Computed values

NpCuSbO (P4/nmm), +1.8% shear strain between [110] and [001] by r2SCAN -> magnetic moment per atom 0.83 μ_B/atom
La2YScO6 (No. 187), uniaxial strain ∥ [0001]: -1% by HSE06 -> calculated bandgap energy 3.04 eV
La2CrAlO6 (No. 123) by AM05 (remark: not the ground state) -> direction-averaged hole mass mh (harmonic mean) 1.747 m₀, maximum spin magnetic moment on a single atom 2.610 Bohr magnetons
TiSn4S8Se2 (C2/m) by PET-OMat-S+D3(BJ) (machine-learned potential) -> compression modulus 32 GPa
PtAuSb2 (P-3m1) by LDA -> volume 21.9 A^3/atom
YLuN2 (P-3m1), at 16 GPa by PBEsol -> reflectance (589 nm) 29.31 %, refractive index at 589 nm 2.799, refractive index at 193 nm 2.432, imaginary part of the refractive index at 193 nm 1.082
Ti6C3N2 (No. 12) by LDA (VWN) -> mean density of states in a window of roughly ±0.4 eV centred on EF 0.364 states/eV per atom
infinite-layer SrCuO2, uniaxial strain ∥ [001]: -0.75% by PBEsol -> volume 12.9 A^3/atom
SrSnS2 (R-3m) by PBEsol -> volume 25.6 A^3/atom
HfAgZn6 (No. 123) by PBEsol -> volume 15.1 A^3/atom
Xe (P63/mmc), at 4.5 GPa by LDA -> direction-averaged hole mass mh (harmonic mean) 0.748 m₀
Co3RuNi4Si4 (P-1) by PBEsol -> E_f -0.55 eV atom⁻¹
YNiAg (No. 51) by r2SCAN -> volume 19.9 A^3/atom
BaCu2O4 (No. 88) by MACE-MPA-0 (machine-learned potential) -> lowest optical phonon frequency at Γ (imaginary shown as negative) 99.98 cm^-1
Ba5Zn6 (No. 187) by HSE06 -> mean density of states in a window of roughly ±0.4 eV centred on EF 0.744 states/eV per atom, arithmetic mean of the Voigt and Reuss shear moduli 10.04 GPa, Hill-averaged Young's modulus 26.04 GPa, C11 33.28 GPa, C12 17.37 GPa, C13 13.14 GPa
HfIr (No. 123) by HSE12s -> mean density of states in a window of roughly ±0.2 eV centred on EF 0.505 states/eV per atom, mean Fermi speed 7.094 10⁵ m/s
4H-zinc sulphide by PBEsol+D3 -> direction-averaged hole mass mh (harmonic mean) 0.396 m₀ [experiment: ZnS (phase not stated): hole mass = 0.57 m_e (weighted average)]
Cs4CrTe4 (I-42m) by PBEsol -> volume 46.5 A^3/atom
HfNbCrN3 (No. 15) by HSE12s -> calculated bandgap energy 0.00 eV
P4S9 (P21/c) by r²SCAN+D3(BJ) (remark: doubtful: the k-points may have missed a band edge, or a crossing of bands) -> electron effective mass m* 1.48 m₀
BaAl2ZrO6 (No. 123) by HSE06@PBE -> calculated bandgap energy 3.58 eV
Sr2TiIrO6 (No. 12) by BEEF-vdW (remark: doubtful: it includes the strain energy of another functional's geometry) -> E_f -2.44 eV atom⁻¹
Ti2CoNiSi4 (No. 6) by PBEsol -> mean density of states in a window of roughly ±0.2 eV centred on EF 0.415 states/eV per atom
MnPdN2 (I-42d) by PBEsol -> E_f 0.00 eV atom⁻¹